Calculated properties

formula; space group; case; functional; result
(010) Au1 Ba1 Bi1 Pt1 Sb1 surface; P21/m, No. 11; 7.2 Å film; DFT-r2SCAN; work function 3.81 eV
(10-10) Ga1 In2 Mg6 surface; P-62m, No. 189; 13.9 Å film; DFT-PBEsol; work function 3.93 eV
K5 P2 Rb1; P3m1, No. 156; -; DFT-r2SCAN; theoretical band gap 0.54 eV
Nb2V3Al; R-3m; neutral Al-on-Nb antisite, 24-atom cell; vdW-DF2; density of states within about 0.4 eV of the Fermi level 1.135 states/eV per atom
Mo3 Rh1; Pm-3n, No. 223; -; BLYP; density of states within about 0.4 eV of the Fermi level 1.215 states/eV per atom
B2 Co3 Mn1; Fmm2, No. 42; -; DFT-PBEsol; net magnetic moment 0.84 μB/atom
D019 Ti3Sn; -; Pb_Sn, 1 in 6; r2SCAN+SOC; substitution energy 0.80 eV
As1 Sb3 Sc6 Se2; C2/m, No. 12; Se_Sc^{×} (site 1 of 2), 36-atom cell, from the pure elements; DFT-PBEsol; formation energy 3.29 eV